Q: What does r2SCAN+rVV10 give for the band of the Si-O stretch of OH bonded to Si (mixed with the bend of OH bonded to Si; motion of the slab's own bonds; the higher in wavenumber of 2 such; 5 modes per cell) at the reacting site before the step B-O-H* + HfCl4 → B-O-HfCl3* + HCl (earlier: BCl3 binds at O-H and loses Cl as HCl, then H2O replaces the grafted group's Cl with OH, releasing HCl (twice)) on α-cristobalite SiO<sub>2</sub>(101) surface with 4.9 single silanol groups per nm² (A<sub>cell</sub> = 1.6 nm²) (remark: such values missed their lab check in r2SCAN+rVV10)?
A: The harmonic frequency ω of the band's lowest-frequency mode is 928 cm^-1, the max. harmonic freq. in the band is 1008 cm^-1, the harmonic IR band position for out-of-plane polarization is 949 cm^-1 and the infrared absorption wavenumber (harmonic approx., in-plane field) is 955 cm^-1.

Q: What does r2SCAN+rVV10 give for the band of the Hf-F stretch of F bonded to two Hf (mixed with the antisymmetric Hf-F stretch of F bonded to three Hf; the higher in wavenumber of 2 such; 9 modes per cell) on fluorinated monoclinic HfO2(-111), with 18.3 F per nm² (A<sub>cell</sub> = 1.3 nm²) (remark: such values missed their lab check in r2SCAN+rVV10)?
A: The harmonic frequency ω of the band's lowest-frequency mode is 526 cm^-1 and the max. harmonic freq. in the band is 565 cm^-1.